- 4H-silicon carbide in P6_3mc, pair made of Sc at the Si position and a C vacancy (ScSi–VC), 4H polytype, charge -2, spin 1/2, on the hexagonal site of C and the quasi-cubic site of Si, about Cs symmetry, nucleus: Sc with 4 C at 2.18 to 2.95 Å, part of the defect and with the most spin: DD-PBE0 on HSE06 geometries (remark: not checked against measurements) scandium-45 quadrupole coupling constant (QCC) -1.42 MHz
- B1 magnesium oxide, pair made of F at the O position and Sc at the Mg position (FO–ScMg), charge 0, spin 1, about Cs symmetry, nucleus: Sc with 5 O at 2.19 to 2.26 Å and 1 F at 2.34 Å, part of the defect and with the most spin: r²SCAN on HSE06 geometries (remark: not checked against measurements; the ground state is unsure) scandium-45 quadrupole coupling constant (QCC) 14.5 MHz
- wurtzite gallium nitride, pair made of Ca at the Ga position and Sc at the Ga position (CaGa–ScGa), charge +1, spin 1, about Cs symmetry, nucleus: Sc with 4 N at 2.02 to 2.08 Å, part of the defect, 4.84 Å from the atom with the most spin: r²SCAN on HSE06 geometries (remark: not checked against measurements) scandium-45 quadrupole coupling constant (QCC) 7.64 MHz
- 2H-aluminum nitride, pair made of Ca at the Al position and Sc at the Al position (CaAl–ScAl), charge +1, spin 1, about Cs symmetry, nucleus: Sc with 4 N at 2.02 to 2.08 Å, part of the defect, 4.7 Å from the atom with the most spin: DD-PBE0 on HSE06 geometries (remark: not checked against measurements) scandium-45 quadrupole coupling constant (QCC) -12.9 MHz
- m-zirconia, pair made of La at the Zr position and Sc at the Zr position (LaZr–ScZr), charge -1, spin 1/2, about C1 symmetry, nucleus: Sc with 7 O at 2.03 to 2.66 Å, part of the defect, 2.04 Å from the atom with the most spin: r²SCAN on HSE06 geometries (remark: not checked against measurements; this charge is never the stable one) scandium-45 quadrupole coupling constant (QCC) 13.2 MHz
- m-hafnium oxide, pair made of La at the Hf position and Sc at the Hf position (LaHf–ScHf), charge -1, spin 1/2, about C1 symmetry, nucleus: Sc with 7 O at 2.03 to 2.63 Å, part of the defect, 2.04 Å from the atom with the most spin: PBEsol on HSE06 geometries (remark: not checked against measurements; this charge is never the stable one) scandium-45 quadrupole coupling constant (QCC) 13.2 MHz